First-principles data

amorphous In-Ga-Zn oxide (In:Ga:Zn = 4:2:3), Zn atom (bonded to 4 O at 1.88 to 2.15 Å), defect-free, quenched sample 5
functional: LAK on r2SCAN geometries
remark: such values missed their lab check; a learned potential made the glass
zinc-67 quadrupolar coupling C_Q: -29.5 MHz

self-trapped holes (a peroxide at charge +2) in amorphous In-Ga-Zn oxide (In:Ga:Zn = 1:4:1), on atoms within a few Å of an O site at the top of the valence band, originally bonded to Ga at 1.90 Å, Zn at 1.91 Å, Zn at 1.98 Å
functional: DD-PBE0
remark: a learned potential made the glass; not checked against measurements, and a related check on crystals missed; a single hole may be bound too weakly; one site in one model; includes a lasting rearrangement of the glass
effective correlation energy U_eff: -0.44 eV